First-principles data

compound	system	theory	remark	QCC C_Q for In-115 [MHz]
low-density a-InGaZnO4 (ρ = 5.53 g/cm³)	In atom (bonded to 5 O at 2.06 to 2.32 Å), undefected host, quenched structure no. 5	r2SCAN with semicore states	such values missed their lab check, which had only other elements; a learned potential made the glass	262